When one impact of a neutral 25 eV Ar atom on fluorinated monoclinic HfO₂(1̄11) with 18.3 × 10¹⁴ F atoms/cm² (incident along the normal, aimed at a point 0.1 Å from the highest atom, which is F, on a line that passes 0.08 Å from F 1.8 Å above the top and 0.69 Å from Hf at the top, slab at 0 K, at the moment of the greatest force on the projectile) is calculated with r²SCAN+rVV10 on r²SCAN geometries (remark: not checked against measurements; one trajectory, not a mean), the system potential energy measured from that of the unperturbed target and the free projectile is 11.96 eV.
When one impact of a neutral 15 eV He atom on bare W(100) (incident along the normal, on a line that passes 1.63 Å from W at the top and 1.06 Å from W 1.5 Å below the top, slab at 0 K, at the moment of the greatest force on the projectile) is calculated with RPBE on r²SCAN geometries (remark: not checked against measurements; one trajectory, not a mean), the system potential energy measured from that of the unperturbed target and the free projectile is 13.43 eV.